Simulation summary

rVV10 predicts that CdGdCsSe3 in Cmcm has a calculated band gap of 1.3 eV. Experiment gives it a band gap of 2.6 eV (single crystal, (010) face).